{"compound": "V2RhC", "space_group": "P63/mmc", "system": "neutral C vacancy, C-rich", "method": "r²SCAN", "defect formation energy [eV]": 2.21}